Computed values

crystal  symmetry  system  method  nearest-neighbour distance dNN of Ni (neighbour: S), charge +2 [Å]  nearest-neighbour distance dNN of Ni (neighbour: S), charge +1 [Å]  nearest-neighbour distance dNN of Ni (neighbour: S), charge 0 [Å]
2H-MoS2  P63/mmc  interstitial Ni  DD-RSH-CAM  2.43  2.18  2.18